crystal, space group, theory, remark, result
MgNi₂Bi, "Amm2, no. 38", r²SCAN+rVV10, the magnetic order is undecided, largest local moment 0.43 μB; saturation magnetization 0.00 T; abs(P(EF)) 0.00 %; energy of the lowest non-ferromagnetic order relative to the ferromagnetic state 0.0 meV per magnetic atom
BaV₂Sb₂, "C2/m, no. 12", DFT-r2SCAN, -, largest local moment 1.59 μB; saturation magnetization 0.00 T; abs(P(EF)) 0.00 %; energy of the lowest non-ferromagnetic order relative to the ferromagnetic state -83 meV per magnetic atom
Mn₂Te₂Se, "P6₃/mmc, no. 194", r²SCAN+rVV10, -, largest local moment 4.10 μB; energy of the lowest non-ferromagnetic order relative to the ferromagnetic state 38 meV per magnetic atom
Fe₂Co₃Al, "Cmmm, no. 65", DFT-r2SCAN, -, largest local moment 3.02 μB; saturation magnetization 1.70 T; abs(P(EF)) 97 %; energy of the lowest non-ferromagnetic order relative to the ferromagnetic state 178 meV per magnetic atom
Cu₂SiO₄, "P4₂/nnm, no. 134", r²SCAN+U+rVV10, -, largest local moment 0.69 μB; saturation magnetization 0.00 T; energy of the lowest non-ferromagnetic order relative to the ferromagnetic state -16 meV per magnetic atom
V₄CrRh, "Cm, no. 8", DFT-r2SCAN, -, largest local moment 1.37 μB; saturation magnetization 0.00 T; abs(P(EF)) 0.00 %; energy of the lowest non-ferromagnetic order relative to the ferromagnetic state -6 meV per magnetic atom
BaMn₃Se₄, "P3₁21, no. 152", DFT-r2SCAN, the magnetic order is undecided, largest local moment 4.27 μB; saturation magnetization 0.09 T; energy of the lowest non-ferromagnetic order relative to the ferromagnetic state -113 meV per magnetic atom
PdPt₂Au, "Pmma, no. 51", DFT-r2SCAN, the magnetic order is undecided, largest local moment 0.27 μB; saturation magnetization 0.08 T; abs(P(EF)) 12 %; energy of the lowest non-ferromagnetic order relative to the ferromagnetic state 0.0 meV per magnetic atom
Ni2Sc2O5, P21/c, r²SCAN+U, -, largest local moment 1.68 μB; saturation magnetization 0.00 T; energy of the lowest non-ferromagnetic order relative to the ferromagnetic state -51 meV per magnetic atom
BiCo₂GaO₅, "P2₁/c, no. 14", r²SCAN+U+rVV10, -, largest local moment 2.58 μB; saturation magnetization 0.00 T; energy of the lowest non-ferromagnetic order relative to the ferromagnetic state -20.3 meV per magnetic atom
InRhVO6, Pmmn, DFT-r2SCAN, -, largest local moment 0.42 μB; saturation magnetization 0.00 T; abs(P(EF)) 0.00 %; energy of the lowest non-ferromagnetic order relative to the ferromagnetic state -20 meV per magnetic atom
SnIr₂O₇, "P2₁/c, no. 14", r²SCAN+rVV10, -, largest local moment 0.29 μB; saturation magnetization 0.00 T; abs(P(EF)) 0.00 %; energy of the lowest non-ferromagnetic order relative to the ferromagnetic state -20 meV per magnetic atom
Ti3Nb2Sb, C2/m, DFT-r2SCAN, -, largest local moment 0.79 μB; saturation magnetization 0.00 T; abs(P(EF)) 0.00 %
Mg₄Fe₄Co₂AlGe₆, "Cmm2, no. 35", DFT-r2SCAN, -, largest local moment 2.46 μB; saturation magnetization 0.00 T; abs(P(EF)) 0.00 %
BaCrRuH6, Cc, DFT-r2SCAN, -, largest local moment 2.76 μB; saturation magnetization 0.00 T; energy of the lowest non-ferromagnetic order relative to the ferromagnetic state -36 meV per magnetic atom
Cu₁₅O₁₂(AsO₄)₂, "P1̄, no. 2", HSEsol, -, largest local moment 0.77 μB; saturation magnetization 0.00 T
CaMo, "Cmcm, no. 63", DFT-r2SCAN, -, largest local moment 0.14 μB; saturation magnetization 0.00 T; abs(P(EF)) 8 %; energy of the lowest non-ferromagnetic order relative to the ferromagnetic state 177 meV per magnetic atom
GeRuO4, P21/c, DFT-r2SCAN, -, largest local moment 0.99 μB; saturation magnetization 0.00 T; energy of the lowest non-ferromagnetic order relative to the ferromagnetic state -185 meV per magnetic atom
PdTiO₂, "Pmm2, no. 25", r²SCAN+U, the magnetic order is undecided, largest local moment 0.19 μB; saturation magnetization 0.03 T; abs(P(EF)) 22 %; energy of the lowest non-ferromagnetic order relative to the ferromagnetic state 1 meV per magnetic atom
BaMn3S4, I-42d, DFT-r2SCAN, -, largest local moment 4.09 μB; saturation magnetization 0.30 T; energy of the lowest non-ferromagnetic order relative to the ferromagnetic state -336.9 meV per magnetic atom
Cu3RuO4, P-1, DFT-r2SCAN, -, largest local moment 0.57 μB; saturation magnetization 0.00 T; abs(P(EF)) 95 %
InNb₃O₆, "Cmcm, no. 63", DFT-r2SCAN, -, largest local moment 0.23 μB; saturation magnetization 0.00 T; abs(P(EF)) 0.00 %; energy of the lowest non-ferromagnetic order relative to the ferromagnetic state -10 meV per magnetic atom
U₄Co₄AlGe, "P4̄, no. 81", DFT-r2SCAN, the magnetic order is undecided, largest local moment 1.29 μB; saturation magnetization 0.35 T; abs(P(EF)) 14 %
Tm₅ZrMnCo₉Si₂, "P3m1, no. 156", DFT-r2SCAN, 4f moments left out, largest local moment 2.92 μB; saturation magnetization 0.34 T; abs(P(EF)) 32 %; energy of the lowest non-ferromagnetic order relative to the ferromagnetic state 21 meV per magnetic atom